Simulation summary

We ran HSE06 hybrid DFT on Cu_i-B_Si in quartz (silica) (space group #154) (net spin 1 μB at charge +1 and 0 μB at charge 0) (remark: from an extrapolated curve; such barriers missed their lab check, and real ones can be far lower) and found that its classical activation energy for hole capture at charge 0, from the CC diagram is 0.63 eV.

We ran GGA-PBEsol on the band of the O-H stretch of OH bonded to two Hf and Mo (one mode per cell) at the reacting site after the step O-H* + MoO2Cl2 → O-MoO2Cl* + HCl on hydroxylated (001) surface of monoclinic HfO2 with 7.6 bridging OH groups per nm² (1.1 nm² cell) (remark: not checked against measurements; the product may have lower forms; rough, from few k-points) and found that its I_IR per cell (in-plane, x + y) is 170 km/mol.

We ran PBEsol ΔSCF on r2SCAN+rVV10 geometries on a Zr atom (in C7H11NZr; bonded to N and 5 C, and to 3 O of the surface) of the adsorbed product of the step O-H* + O-Zr(C5H5)(NMe2)2* → (O)2Zr(C5H5)(NMe2)* + HNMe2 (earlier: ZrCp(NMe2)3 binds at O-H and loses NMe2 as HNMe2) on am-InGaZnO4 with a surface OH concentration of 6.9 per nm² (coverage 0.86 per nm²) (remark: its lab check passed, but had no case like this; one small patch, and a learned potential made the glass; the surface is metastable, as it has a lower form; its calibration, in a metal, may not carry over; the product may have lower forms; less sure for a transition metal in a compound) and found that its binding energy E_b of the zirconium 3d5/2 level with respect to the vacuum level of the surface without adsorbates (calibrated to one measured line) is 185.90 eV.

When the band of the bend of CH bonded to two C and Mo (the lower in wavenumber of 2 such; one mode per cell) at the reacting site before the step C5H5* + H* → CpH (earlier: CpH dissociates at a bond to H) on uncovered (110) face of molybdenum (1.1 nm² cell) is calculated with rev-vdW-DF2 (remark: such values missed their lab check in r2SCAN+rVV10), the ν̃_harm is 662 1/cm.

When an O atom (bonded to 2 In and 1 Zn; 2.95 Å from the defect) at interstitial H (charge -1; as H on metal; nearest metals Zn at 1.7 Å, In at 1.8 Å, Zn at 2.7 Å, Zn at 2.8 Å and Zn at 3.0 Å) in amorphous 2:1:3 indium-gallium-zinc oxide is calculated with r2SCAN meta-GGA (remark: not checked against measurements; a learned potential made the glass; usually not the lowest form at this charge; includes a lasting rearrangement of the glass; without the cell's charged background, about 0.2 eV higher per unit of positive charge; with the core hole its sign may differ), the initial-state O 1s core-level shift (CLS) from the mean O binding energy in the defect-free film is -0.63 eV and the change in the atom's initial-state O 1s binding energy on introducing the defect is -0.10 eV.

We ran ωB97X-D3(BJ) on gaseous triplet CuH(SiHCl2)(acac) (acac: acetylacetonate) (remark: a species has a lower, rearranged form; a species is a high-lying triplet, not what would really form) and found that its μ_tot is 4.07 D.

When an interstitial H defect in the near-interface region of a SiO2/4H-SiC(11-20) stack (1.8 Å into the amorphous SiO2 from interface 1, bonded to 1 O at charge +1, bonded to 1 O at charge -1) is calculated with TASK (remark: one site in one model; its rebonding leaves an atom further out short of a bond; the defect moves or rebonds away from this site; the H stays a proton, with its electrons on the stack's own atoms; its depth differs with its charge; the same calculation in HSE06 missed its lab check), the defect level (+1/-1) above E_V of 4H-SiC is 1.38 eV.

When an O atom (bonded to 1 In and 2 Ga; 1.59 Å from the defect) at an O vacancy (charge +2; the missing O was bonded to 3 Ga; nearest metals Ga at 1.8 Å, Ga at 2.3 Å, Ga at 2.4 Å, Ga at 2.5 Å and In at 3.5 Å) in amorphous In-Ga oxide (In:Ga = 1:5) is calculated with r2SCAN meta-GGA (remark: such values missed their lab check; a learned potential made the glass), the NQCC C_Q for ¹⁷O is 4.58 MHz and the η_Q is 0.73.

We ran r2SCAN meta-GGA on an O atom (bonded to 1 In and 4 Zn; to 1 In and 3 Zn without the defect; 3.79 Å from the defect) at an O vacancy holding one H (charge +1; as H on metal; the missing O was bonded to 3 In and 2 Zn; nearest metals Zn at 1.9 Å, In at 2.1 Å, In at 2.5 Å, In at 2.7 Å and Zn at 2.7 Å) in a-InZnO (In:Zn = 1:2) (remark: such values missed their lab check; a learned potential made the glass) and found that its NQCC C_Q for ¹⁷O is 2.02 MHz and its η_Q is 0.66.

We ran r2SCAN meta-GGA on nickel at the coincidence-lattice interface of rhodium (111) with the nitrogen-terminated (111) face of TiN (one solute atom per 1.00 nm², matched at 16:13 surface cells, rotated by 13.9°, TiN strained by -0.4% and -0.4%) (remark: not checked against measurements; an idealized interface, with no sites tried inside the TiN) and found that its minimum segregation energy over all sites, relative to a substitutional site in bulk Rh (negative if bound) is -0.42 eV.

When a neutral Te atom on Si's site in H-covered Si(001)-2×1, strained by +3.0% in its plane (2.51 nm² cell) is calculated with RPBE//r2SCAN+rVV10 (remark: r2SCAN+rVV10 missed its lab check), the E(layer 6) − E(layer 9) is 0.01 eV and the ΔE_seg(9→1), site H lost to the gas phase as ½ H2, negative = favourable is -1.54 eV.

We ran DD-r2SCAN on the N_O defect in monoclinic zirconia (space group #14) (on the O site with 3 Zr neighbours at a mean 2.09 Å, net spin 0 μB at charge +3 and 1 μB at charge +2, in a metastable form at charge +2) (remark: one charge is never the lowest (negative U); the spin is unsure; a lower electronic state was found; such values missed their lab check) and found that its lattice relaxation energy in charge state +3, starting from the relaxed structure of charge state +2 is 2.00 eV and its lattice relaxation energy in charge state +2, starting from the relaxed structure of charge state +3 is 3.78 eV.

We ran r2SCAN meta-GGA on an O atom (bonded to 1 In and 2 Ga; 2.74 Å from the defect) (the higher in coupling of 2 such) at interstitial H (charge -1; as H on metal; nearest metals In at 1.9 Å, In at 2.0 Å, Ga at 3.0 Å, Ga at 3.2 Å and In at 3.4 Å) in amorphous 2:3:1 indium-gallium-zinc oxide (remark: such values missed their lab check; a learned potential made the glass; the structure isn't a minimum in HSE06; usually not the lowest form at this charge) and found that its NQCC C_Q for ¹⁷O is 5.49 MHz and its η_Q is 0.12.

We ran LAK on r2SCAN geometries on an O atom (bonded to 1 Ga and 3 Zn; 3.18 Å from the defect) at an O vacancy holding two H (charge +2; as one H on metal and a hydroxyl; the missing O was bonded to 2 Ga and 1 Zn; nearest metals Ga at 1.7 Å, Zn at 2.0 Å, Ga at 2.9 Å, Zn at 3.0 Å and Ga at 3.3 Å) in a-GaZnO (Ga:Zn = 1:5) (remark: such values missed their lab check; a learned potential made the glass) and found that its NQCC C_Q for ¹⁷O is 1.54 MHz.

When a Ga atom (neighbours O at 1.84, 1.92, 1.95 and 2.09 Å; H at 1.63 Å; nearest metal Ga at 3.02 Å; 1.63 Å from the defect) at an O vacancy holding two H (charge 0; as two H on metals; the missing O was bonded to 2 In and 1 Ga; nearest metals Ga at 1.7 Å, In at 2.2 Å, In at 2.2 Å, In at 3.6 Å and Ga at 3.7 Å) in a-InGaO (In:Ga = 1:1) is calculated with HSE06 on r2SCAN geometries (remark: such values missed their lab check; a learned potential made the glass), the C_Q (e²qQ/h) of ⁷¹Ga is -18.7 MHz and the η_Q is 0.69.

When the reaction MoCl5 → MoCl4* + Cl* (dissociative adsorption) on unpassivated Co(0001) surface (0.84 nm² cell) is calculated with RPBE//r2SCAN+rVV10 (remark: r2SCAN+rVV10 missed its lab check on barriers; a higher saddle may lie on the way; a lower path may exist; its electronic state is in doubt; the saddle covers only a later part of the step; the saddle covers only part of the step; the saddle may be that of another motion), the reverse activation barrier E_a(rev) is 0.22 eV.

We ran r2SCAN+rVV10 on adsorbed NF3 on an isolated S-deficient MoS2 monolayer, one out of every 16 upper-face S atoms being absent (coverage 0.72 per nm², intact) (remark: not checked against measurements; at best metastable, as a reacted form is lower in r2SCAN+rVV10) and found that its adsorption energy (negative if bound) is -0.22 eV.

When Vac_Ga-Ca_Ga in beta-gallium oxide (charge -1, spin 1/2, on the Ga site with 4 O at a mean 1.84 Å and the Ga site with 6 O at a mean 2.00 Å, about C1 symmetry, nucleus: Ga with 4 O at 1.83 to 1.85 Å, 3.96 Å from the atom with the most spin) is calculated with HSE06 hybrid DFT (remark: the isotropic part lacks core polarization), the ⁶⁹Ga A-tensor eigenvalue of least magnitude is 3.32 MHz, the ⁶⁹Ga A-tensor eigenvalue of intermediate magnitude is 3.72 MHz and the ⁶⁹Ga principal hyperfine coupling constant (largest in magnitude) is 6.41 MHz.

When a Cl atom (in Cl4Mo; bonded to Mo, and to Cu of the surface; one of 2 alike) of the adsorbed product of the step MoCl5 → MoCl4* + Cl* on uncovered (110) face of copper (coverage 0.93 per nm²) is calculated with RPBE ΔSCF on r2SCAN+rVV10 geometries (remark: its lab check passed, but had no case like this; the product may have lower forms), the BE(Cl 2p3/2) relative to the Fermi edge with single-line experimental calibration is 198.56 eV.

When gaseous GaFI2 (name: fluorodiiodogallium) is calculated with binary-encounter-Bethe (BEB) theory on Hartree-Fock orbitals with an ωB97M-V threshold (remark: this method missed its lab check), the total electron ionization (EI) cross-section maximum is 12.9 Å².

When a layer of adsorbed OH on aluminum-terminated Ni2Al3 (10-11) (1.21 nm² cell) is calculated with rev-vdW-DF2 (remark: the surface itself rearranges), the work function at an adsorbate density of 8.3 nm⁻² is 3.39 eV, the q_Bader per adsorbate (average, 8.3 nm⁻²) is -0.90 e, the work function at an adsorbate density of 12.4 nm⁻² is 3.62 eV and the q_Bader per adsorbate (average, 12.4 nm⁻²) is -0.88 e.

We ran GGA-PBEsol on Zr segregated at the Σ3 (112)[1-10] symmetric tilt grain boundary in fcc Rh (one solute atom per 0.71 nm²) (remark: only its sign in r2SCAN was checked against measurements) and found that its Rice-Wang embrittlement energy per solute atom, signed negative for embrittlers and positive for cohesion enhancers, solute at its lowest-energy site on either fracture surface is -0.20 eV.

We ran RPBE//rev-vdW-DF2 on cyclo[C(CH3)CH(SiI2)CHCHCH] adsorbed on Sc/Si-terminated ScSi(010) (axes c < a < b) (remark: the same calculation in rev-vdW-DF2 missed its lab check; some starts fell apart, so it may be short-lived) and found that its energy of formation from CH4(g), SiH4(g), HI(g) and H2(g) is 5.05 eV.

When Ga_Sn-Al_Sn in cassiterite (tin dioxide) (charge -1, spin 1/2, about Cs symmetry, nucleus: Sn with 6 O at 2.06 to 2.09 Å, 4.75 Å from the atom with the most spin) is calculated with DD-PBE0 on HSE06 geometries, the net unpaired spin inside the atomic Voronoi polyhedron is -0.001 electrons.